Calculated properties

[transition-state theory on ωB97M-V//r²SCAN+rVV10] amorphous HfO2 with 6.7×10¹⁴ OH/cm², trichloro(cyclopentadienyl)hafnium adsorbed on a full inhibitor layer of butanethiol (bound by BuSH + OH* → C4H9S* + H2O; 3.3 per nm²), less one molecule per cell,, 1.19 nm² cell (remark: not checked against measurements; one patch of a glass that a learned potential made; with estimated vibrations): kB T² d ln k_des/dT for molecular desorption at 250 °C = 1.68 eV, common logarithm of k_des in s⁻¹ for the molecularly adsorbed species leaving intact at 150 °C = -1.5, common logarithm of k_des in s⁻¹ for the molecularly adsorbed species leaving intact at 250 °C = 2.3, common logarithm of k_des in s⁻¹ for the molecularly adsorbed species leaving intact at 350 °C = 4.9